crystal; system; functional; remark; result
Si3Ge (P-4m2) with Tl on 4.17% of the Si sites (1.5×10²¹ cm⁻³); ordered alloy, periodic array of neutral dopants, site beside 2 Si and 2 Ge, at the undoped r2SCAN lattice, a competing form, moved to the site beside 4 Si, site symmetry -42m; r²SCAN; not checked against measurements; "ΔE with respect to the energetically preferred structure of site symmetry mm2 0.14 eV; avg. NN bond length at the Tl atom 2.533 Å; displacement Δr of Tl relative to the host lattice site 0.00 Å"
GaAs (F-43m) with F on 6.25% of the As sites (1.4×10²¹ cm⁻³); periodic array of neutral dopants, at the undoped r2SCAN lattice, a competing form, site symmetry 3m; r²SCAN; not checked against measurements; "ΔE with respect to the energetically preferred structure of site symmetry mm2 0.58 eV; avg. NN bond length at the F atom 2.424 Å; shortest bond length around F 2.248 Å; largest distance from F to a nearest neighbor 2.951 Å; displacement Δr of F relative to the host lattice site 0.94 Å"